We ran DFT-r2SCAN on Nb$_{11}$Pd$_9$Te$_4$ (C2/m) and found that its volume is 20.1 Å³/atom.

We ran r²SCAN+rVV10 on CaZn$_4$Se$_5$ (P2$_1$3) and found that its volume is 22.9 Å³/atom.

When La$_2$O$_2$(CN$_2$) (P$\bar{3}$m1) is calculated with r²SCAN+rVV10, the volume is 16.4 Å³/atom.

When CsKCuPO$_4$ (P2$_1$2$_1$2$_1$) is calculated with DFT-r2SCAN, the volume is 17.1 Å³/atom.

When Zr$_2$GePS$_2$ (P$\bar{4}$m2) is calculated with DFT-r2SCAN, the volume is 17.4 Å³/atom.

We ran DFT-r2SCAN on tau-MnAl (P4/mmm) and found that its volume is 13.9 Å³/atom.

When Ba$_3$O(O$_2$)$_2$ (I4mm) is calculated with DFT-r2SCAN, the volume is 18.3 Å³/atom.

When Sn$_2$O (Ibam) is calculated with DFT-r2SCAN, the volume is 20.3 Å³/atom.